Simulation summary

C4H12Br4FeN (space group F-43m); DD-RSH-CAM; magnetic moment: 0.23 μB/atom
Mg1 S4 Se2 Zn5 (space group P3m1), at 4 GPa; hybrid DFT (HSE06); relative volume change: -5.380 %